Calculated properties

| Compound | Symmetry | Method | Theoretical band gap [eV] |
|---|---|---|---|
| intermetallic ScAu$_4$ | C2/m, #12 | HSEsol | 0.00 |